[r2SCAN] Y2Rh3PdIn2 in P3m1, neutral In-on-Pd antisite, 32-atom cell, from the pure elements: E_f = 0.44 eV
[r2SCAN+D3(BJ)] TaW4S8Se2 in P1, As substituting for Se (site 2 of 2), 1 in 4 (remark: doubtful: the average over energy may be far from the value at the Fermi level itself, and can even change the other way): D(E) averaged from about 0.4 eV below to about 0.4 eV above EF = 0.299 states/eV per atom
[r2SCAN] Zr2TiGeO8 in C222: a-axis lattice constant = 5.459 angstrom, b-axis length = 10.16 angstrom, lattice parameter c = 5.459 angstrom
[HSE06] magnesium vanadium oxide (Mg2VO3) in Immm, S_O defect (site 2 of 2), site fraction 1/18: calculated width of the largest electronic gap close to EF = 3.171 eV, calculated occupied-unoccupied gap = 3.171 eV, total spin magnetic moment of the cell = 0.000 μ_B, max. atomic spin moment ms = 2.359 μ_B
[r2SCAN] Au2ZnGeS4 in Pmn21: volume per atom = 21.8 Å^3/atom
[WC] Ta4In intermetallic in I4/m, (0 0 1) facet, 5.2 Å thin film: calculated band gap = 0.00 eV
[SevenNet-l3i5 (machine-learned potential)] strontium magnesium copper fluoride (SrMgCuF8) in Cm: highest Gamma-point phonon wavenumber of the calculated cell = 508.4 cm-1
[r2SCAN] NbWMoCu intermetallic in F-43m, Fe_Cu defect, site fraction 1/8: ΔE_sub = -0.67 eV
[HISS] ZrAu2 in I4/mmm, (100) surface, 7.1 Å film: D(E) averaged from about 0.2 eV below to about 0.2 eV above EF = 0.483 states/eV per atom
[BLYP] cadmium cobalt fluoride (CdCo2F6) in P-31m, (10-10) facet, 13.4 Å thin film: conduction band minimum below the vacuum level = 4.83 eV
[PET-OMAD-S (machine-learned potential)] magnesium nitride (MgN6) in Fddd (remark: doubtful: it relaxed to a cell whose proportions differ from the given one's by over 8%): G_Hill = 5.86 GPa, E_Hill = 14.38 GPa, highest Gamma-point phonon wavenumber of the calculated cell = 2277 cm-1, νH = 0.227, polycrystalline longitudinal sound velocity = 3.388 km s⁻¹, polycrystalline transverse sound velocity = 2.013 km s⁻¹
[HISS] strontium iridium silicide (SrIr2Si2), (100) surface slab, thickness: approx. 8 Å, indexing: ordered cell, substitution: Co for outermost Ir: work function Φ = 3.73 eV
[r2SCAN] Mg3HfAu4 intermetallic in P4/mmm, (1 1 0) facet, 9.1 Å thin film: work function Φ = 4.08 eV
[r2SCAN] Bi2Si3O9 in P63/m, Ag_Bi defect, site fraction 1/4: ΔE_sub = 5.63 eV
[MGGAC] InBN2 (1 1 0) surface in I-42d, 4.8 Å thin film: conduction band minimum below the vacuum level = 3.92 eV
[r2SCAN] FeGa3 intermetallic in P42/mnm, Pt_Fe defect, site fraction 1/8 (remark: doubtful): ΔE_sub = -1.06 eV